DFT results

| Crystal | Symmetry | Case | Functional | Remark | Smallest-magnitude principal value of the ⁶⁹Ga hyperfine tensor [MHz] | Middle principal value of A(⁶⁹Ga) by magnitude [MHz] | ⁶⁹Ga A-tensor eigenvalue of largest magnitude [MHz] |
|---|---|---|---|---|---|---|---|
| wurtzite GaN | - | Sn-Mn pair (Sn(Ga)–Mn(Ga)), charge +1, spin 2, about C1 symmetry, nucleus: Ga with 4 N at 1.92 to 1.96 Å, 3.26 Å from the atom with the most spin | HSE06 | the isotropic part lacks core polarization | 15.9 | 16.6 | 19.6 |
| monoclinic Ga2O3 | - | Zn-C pair (Zn(Ga)–C(O)), charge 0, spin 1/2, on the Ga site with 4 O at a mean 1.84 Å and the O site with 3 Ga at a mean 1.87 Å, about C1 symmetry, nucleus: Ga with 4 O at 1.92 to 2.18 Å and 1 C at 2.00 Å, 2.0 Å from the atom with the most spin | HSE06 | the isotropic part lacks core polarization | -65.1 | -78.7 | -80.4 |
| zinc-blende GaAs | F-43m | Ga on As's site next to Zn on Ga's site, charge 0, spin 1/2, about Cs symmetry, nucleus: Ga with 1 Ga at 2.40 Å and 3 As at 2.44 to 2.49 Å, 2.4 Å from the atom with the most spin | HSE06 | probably depends on the cell's size; rough, as it's sensitive to the k-mesh; the isotropic part lacks core polarization | -74.0 | -74.4 | -78.5 |